* cubic Ni₂NbZr₃ [Fd3̄m]: PBE maximum spin magnetic moment on a single atom 0.000 μB